DFT results

PBE0-D3(BJ)/SMD//B3LYP-D4 gives the aqueous cleavage of the Si-Si bond of SiH(OSiH3)(SiH3)-SiH3 (a cluster model of silicon's native oxide) by water (3 further explicit waters, in pure water, associative path) (remark: this method missed its lab check; in ωB97M-V/SMD it lies below a neighboring minimum, so is no barrier from that side) a Gibbs free energy of the second transition state (H transfer) relative to the separated reactants at 25 °C of 81.6 kJ/mol.
DFT-PBEsol predicts that tetragonal P42/nmc ZrO2 with Ba substituting 3.12% of the cation sites and charge-compensating vacancies on 1.56% of the O sites (clamped to the polar phase's (111) plane at -1% biaxial strain, in its own lowest orientation, one quasi-random Zr31BaO63 cell) (remark: the same calculation in r2SCAN+rVV10 missed its lab check) has a total energy difference with respect to the Pca2_1 ferroelectric film of 16.1 meV per formula unit.
ωB97M-V//ωB97X-D3(BJ) gives the gas-phase dissociation MoCl4(OtBu)⁺ (rearranged) → MoCl4 + OtBu⁺ (rearranged) (remark: not checked against measurements) a D(0 K) of 0.01 eV.
DD-r2SCAN predicts that the complex formed by oxygen-site nitrogen and a zinc-site vacancy (N_O–V_Zn) in InGaZnO4 (P2/m) (with its cations ordered, in its lowest form at each charge) (remark: the supercell may bias an open shell's anisotropy; not checked against measurements) has a change in formation energy per unit tensile biaxial strain in the (001) plane for charge state -2 with the Fermi level at the valence band maximum of -172 meV/% and a slope of defect formation energy vs. tensile strain, uniaxial stress along [100], charge -2, Fermi level at the valence band edge of -42 meV/%.
DFT-r2SCAN predicts that P-substituted 4H-SiC (P63mc, 2.08% of Si atoms replaced, dopant density 1.0×10²¹ cm⁻³) (periodic array of neutral dopants, site beside 4 C (quasi-cubic), at the undoped r2SCAN lattice, site symmetry 3m, no spin-orbit coupling) (remark: the same calculation in HSE06 missed its lab check; another form is close in energy, and other methods may prefer it) has a calculated shift in band-gap energy when the undoped host is given as many electrons, balanced by a uniform positive background charge of -0.009 eV, an optical effective mass m*_opt of the dopant-free host with as many extra electrons and a uniform neutralizing background of 0.429 mₑ and an unscreened plasma frequency of the undoped host with the same number of electrons in a jellium background of 1.80 eV.
r2SCAN+rVV10 predicts that a single Ta_ad on clean NiSi(010) (standard Pnma setting, b shorter than a and c) (including any reaction with the surface) (remark: this method missed its lab check; may include a change of the surface itself; it reacts with the surface, and a lower structure may well be missing; the thin slab distorts; the surface is metastable, as it has a lower form) has an energy required to remove the adatom from the surface to vacuum as a free atom of 7.79 eV.
optB88-vdW//rev-vdW-DF2 gives the reaction Ir(C2H4)(Cp)* → Ir(C2H4)* + (Cp)* on Ir(211) (remark: this method puts whole depositions too far uphill) a reaction energy relative to isolated adsorbed species, without coadsorbate interactions of -0.98 eV.
HSE06 ΔSCF on r2SCAN+rVV10 geometries gives an N atom (in C4H15HfN2O3Si; bonded to 2 C and Si) of the adsorbed product of the step Hf-O-H* + SiH(NMe2)3 → Hf-O-SiH(NMe2)2* + HNMe2 (earlier: HfCl4 binds at O-H and loses Cl as HCl, then H2O replaces the grafted group's Cl with OH, releasing HCl (three times)) on α-cristobalite SiO2(101) with 4.9 single silanols per nm² (coverage 0.61 per nm²) (remark: its lab check passed, but had no case like this; the product may have lower forms) a N 1s core-level binding energy (CLBE, from the surface's pre-adsorption vacuum level, aligned to one measured peak) of 404.34 eV.
DFT-r2SCAN predicts that a tin-vacancy complex (Sn_Ru–V_Ru) in hcp Ru (in the lowest form on its migration path) (remark: a rival form or path lies close; the same calculation in PBEsol missed its lab check) has a P_min, lowest principal value of the elastic dipole tensor Pij (P > 0 for expansion) of 1.8 eV, a P2, elastic dipole tensor eigenvalue with P1 ≤ P2 ≤ P3 (positive for expansion) of 2.1 eV and a largest principal value of the elastic dipole tensor (positive for lattice expansion) of 7.7 eV.
transition-state theory on ωB97M-V//r2SCAN+rVV10 with a CCSD(T) cluster correction gives the reaction GaCl3(g) + H* → GaCl2* + HCl(g) (exchange with a surface group; the two bonds swap partners) at a surface Si atom on H-covered Si(001)-2×1 (2.36 nm² cell) (remark: not checked against measurements) a log₁₀ of the first-order rate constant for reaction from the adsorbed state, in s⁻¹, at 800 °C of 6.5 and a log₁₀ of the first-order rate constant for reaction from the adsorbed state, in s⁻¹, at 1000 °C of 7.5.
r2SCAN ΔSCF on r2SCAN+rVV10 geometries gives a surface F atom (bonded to 2 Hf, and to Hf of the adsorbate; 0.7 Å below the adsorbate-free surface's top heavy atom) beside intact adsorbed HfCl4 on fluorinated (-111) surface of monoclinic HfO2 with 18.3 F atoms per nm² (coverage 0.76 per nm²) (remark: its lab check passed, but had no case like this; the surface is metastable, as it has a lower form; partly dissociated, with a bond stretched by over 18%; a bond of the surface opens) a F 1s core-level binding energy (CLBE, from the surface's pre-adsorption vacuum level, aligned to one measured peak) of 692.67 eV.
r2SCAN+rVV10 gives Er-doped antipolar orthorhombic Pbca ZrO2 with 12.5% Er on the cation sites and 3.12% charge-compensating O vacancies on the O sites (stress-free, one quasi-random Zr28Er4O62 cell) a mean Bader charge on Er atoms of 2.21 e, a mean Bader charge on Zr atoms of 2.68 e and a mean Bader charge on O atoms of -1.35 e.
TASK on r2SCAN+rVV10 geometries gives a short-circuited SrRuO3/PbTiO3/SrRuO3 (001) capacitor with a tetragonal P4mm film and RuO2-terminated electrodes (21 cation planes thick, ending in PbO, cubic perovskite SrRuO3 strained to fit the film, abrupt single-domain model) (remark: not checked against measurements; carriers spilled into the film in r2SCAN+rVV10, so barriers and fields reflect a pinned band edge, not the interface) an out-of-plane electric field in the film (negative when opposite to the polarization) of -3.9 MV/cm.
optB88-vdW//PBE0-D3(BJ) predicts that the gas-phase reaction CH3C(CH2)NH2 → CH2CCH2 + NH3 (remark: not checked against measurements) has an enthalpy of reaction at 298 K of 123.9 kJ/mol.
DFT-r2SCAN gives In0.5Ga0.5As grown pseudomorphically on InP(001) (interface 2) (remark: the alloy is an ordered stand-in; not checked against measurements) a conduction band offset (CBM of InP less that of In0.5Ga0.5As) of 0.39 eV.
HSE06 on r2SCAN geometries gives an O atom (bonded to 1 In and 2 Ga; 2.65 Å from the defect) at an O vacancy holding one H (charge -1; as H on metal; the missing O was bonded to 2 In and 2 Ga; nearest metals Ga at 1.9 Å, Ga at 2.4 Å, In at 2.5 Å, In at 2.6 Å and In at 2.7 Å) in In-Ga-O in the amorphous phase (In:Ga at. ratio 1:2) (remark: such values missed their lab check; a learned potential made the glass; metals trap two of the electrons, and in HSE06 such forms are almost never as stable as charge +1) a C_Q (e²qQ/h) of ¹⁷O of 5.76 MHz.